Computed values

Within r²SCAN, the (10-1) surface of Pb16Tm7LuSb8O48 [C2] is found to have a surface energy σ of 1.02 J/m2.